Q: What does r²SCAN+rVV10 give for an isolated slab with 6 metal-atom layers built from bulk P21/c Hf0.5Zr0.5O2 in the (100) orientation (interleaved Hf and Zr planes, top and bottom surfaces each with 3 H2O adsorbed per 27 Å² cell) (remark: not checked against measurements)?
A: The average Bader charge per cation in cation layer 1 from each surface, both sides averaged is 2.67 e, the average Bader charge per cation in cation layer 2 from each surface, both sides averaged is 2.67 e and the average Bader charge per cation in cation layer 3 from each surface, both sides averaged is 2.66 e.

Q: What does r²SCAN+rVV10 give for an unsupported (101) nanosheet comprising 5 cationic layers of t-HfO2 (P42/nmc) (Miller indices based on a 3.6 × 3.6 × 5.2 Å unit cell, relaxed in-plane lattice constants, areas taken before relaxation, unpassivated) (remark: not checked against measurements; the film left that phase as it relaxed, and what it became depends on the search)?
A: The average Bader charge per cation in cation layer 1 from each surface, both sides averaged is 2.64 e, the average Bader charge per cation in cation layer 2 from each surface, both sides averaged is 2.64 e and the average Bader charge per cation in cation layer 3 from each surface, both sides averaged is 2.64 e.

Task: estimate the r²SCAN+rVV10 result for a free-standing (001) film of 6 cation layers cut from θ (C2/m) Al2O3 (indexed on a 11.8 × 2.9 × 5.6 Å cell, 2×1 cell, with 1 H2O taken up on each face per 34 Å² cell) (remark: not checked against measurements).
Answer: average Bader charge per cation in cation layer 1 from each surface, both sides averaged 2.50 e, average Bader charge per cation in cation layer 2 from each surface, both sides averaged 2.50 e and average Bader charge per cation in cation layer 3 from each surface, both sides averaged 2.50 e

Task: estimate the r²SCAN+rVV10 result for a vacuum-separated ZrO2 (011) slab containing 12 cation planes and constructed from the non-centrosymmetric orthorhombic structure (space group Pca2_1) (polar direction c, 38 Å² surface cell with 1 H⁺ attached to the negative face and 1 OH⁻ to the positive face) (remark: not checked against measurements).
Answer: average Bader charge on the cations of cation plane 1, counting from the surface with positive polarization charge 2.63 e, average Bader charge on the cations of cation plane 2, counting from the surface with positive polarization charge 2.66 e, average Bader charge on the cations of cation plane 3, counting from the surface with positive polarization charge 2.67 e, average Bader charge on the cations of cation plane 4, counting from the surface with positive polarization charge 2.67 e, average Bader charge on the cations of cation plane 5, counting from the surface with positive polarization charge 2.68 e and average Bader charge on the cations of cation plane 6, counting from the surface with positive polarization charge 2.68 e